DFT results

At the HSE06 on r2SCAN+rVV10 geometries level, a freestanding (001)-oriented monoclinic HfO₂ (P21/c) thin film with a thickness of 6 cation layers (H₂O coverage of 1 per 26 Å² on each side) (remark: not checked against measurements; sensitive to the arrangement of H; the k-mesh can miss a band edge) shows an average bulk-based EA of the two surfaces of 2.18 eV.

At the r2SCAN+rVV10 level, a free-standing (011) film of 8 cation layers cut from polar orthorhombic (Pca21) ZrO2 (polar axis c, with 4 H2O taken up on each face and 1 × (H⁺ taken off on the positive face and H⁺ added on the negative face) per 38 Å² cell) (remark: not checked against measurements; some molecules are loosely bound and turn easily; sensitive to the arrangement of H; the k-mesh can miss a band edge) shows an electron affinity of the P+ face measured from the bulk E_C of 2.67 eV and an EA (bulk band edge, negative polar face) of 1.73 eV.